Calculated properties

HfMoTiN3 (space group Imm2) (+3% biaxial strain in the (001) plane) was studied in DFT-PBE, where its theoretical energy gap equals 0.0 eV.